Simulation summary

We ran GGA-PBEsol on TiAs (space group Cmcm) and found that its density of states within about 0.4 eV of the Fermi level is 0.498 states/eV per atom. We ran r²SCAN on a neutral W interstitial in Ti2W2N3 (space group I4/mmm) (35-atom cell) and found that its density of states within about 0.4 eV of the Fermi level is 0.402 states/eV per atom.